Simulation summary

compound  symmetry  case  measured  functional  result
Nb-Ru-Ir compound NbRuIr₂  P4/mmm  -  -  DFT (r2SCAN)  unit cell dimension a 3.881 angstrom; c-axis lattice parameter 3.905 angstrom
L12 Pt₃In  Pm3̄m  As atom occupying an In lattice site (As_In), with 25% arsenic  -  DFT (r2SCAN)  unit cell dimension a 4.001 angstrom; average distance from the dopant site to its 12 nearest neighbors 2.821 angstrom; relative change in volume per atom -0.973 %
TiPd4Au3  C2/m  In substituting for Au (next to 4 Au and 8 Pd), 1 in 12  -  DFT (r2SCAN)  unit cell dimension a 5.713 angstrom; unit-cell edge length b 5.715 angstrom; c-axis lattice parameter 8.304 angstrom; average distance from the dopant site to its 12 nearest neighbors 2.873 angstrom; relative change in volume per atom 0.442 %
InSiTe3  P-31m  -  -  r2SCAN+rVV10  unit cell dimension a 7.077 angstrom; c-axis lattice parameter 7.213 angstrom
La-Hg compound LaHg₂  P6/mmm  -  a = 4.948, c = 3.633 Å (AlB2 type, structure type tentative, X-ray diffraction)  DFT (r2SCAN)  unit cell dimension a 5.017 angstrom; c-axis lattice parameter 3.674 angstrom; crystallographic density D_x 11.20 g/cm^3; avg. NN distance r_NN 3.074 angstrom; shortest interatomic distance 2.896 angstrom
calcium lanthanum silver selenide (CaLaAgSe₃)  P2₁/m  -  -  hybrid DFT (HSE06)  unit cell dimension a 8.557 angstrom; unit-cell edge length b 4.192 angstrom; c-axis lattice parameter 9.264 angstrom; crystallographic density D_x 5.334 g/cm^3; avg. NN distance r_NN 2.846 angstrom; conventional unit cell angle β 101.1 °
Ta-Mo compound TaMo₃  P4/nmm  Ti atom occupying a Ta lattice site (Ti_Ta), 1 out of 8  -  DFT (r2SCAN)  unit cell dimension a 3.173 angstrom; c-axis lattice parameter 12.79 angstrom; average distance from the dopant site to its 8 nearest neighbors 2.780 angstrom; relative change in volume per atom -0.417 %
Ba-Mg-Ga compound BaMg₂Ga₆  Immm  -  -  DFT (r2SCAN)  unit cell dimension a 4.334 angstrom; unit-cell edge length b 7.632 angstrom; c-axis lattice parameter 11.97 angstrom; crystallographic density D_x 5.066 g/cm^3; avg. NN distance r_NN 2.651 angstrom; shortest interatomic distance 2.497 angstrom
BaTiAs₂O₈  P3̄  P atom occupying an As lattice site (P_As), 1 out of 6  -  DFT (r2SCAN)  unit cell dimension a 5.079 angstrom; c-axis lattice parameter 7.652 angstrom; average distance from the dopant site to its 4 nearest neighbors 1.539 angstrom; relative change in volume per atom -0.978 %
beryllium silver tin selenide (BeAg₂SnSe₄)  I4̄2m  Pb atom occupying a Sn lattice site (Pb_Sn), 1 out of 4  -  DFT (r2SCAN)  unit cell dimension a 5.587 angstrom; c-axis lattice parameter 12.64 angstrom; average distance from the dopant site to its 4 nearest neighbors 2.707 angstrom; relative change in volume per atom 0.753 %
CoFe  Pm-3m  Rh substituting for Fe, 1 in 16  -  DFT (PBEsol)  unit cell dimension a 2.805 angstrom; average distance from the dopant site to its 8 nearest neighbors 2.509 angstrom; relative change in volume per atom 0.829 %
Al₄P₂AsSb  Amm2  Te atom occupying an As lattice site (Te_As), 1 out of 6  -  DFT (r2SCAN)  unit cell dimension a 4.033 angstrom; unit-cell edge length b 8.077 angstrom; c-axis lattice parameter 11.47 angstrom; average distance from the dopant site to its 4 nearest neighbors 2.718 angstrom; relative change in volume per atom 0.817 %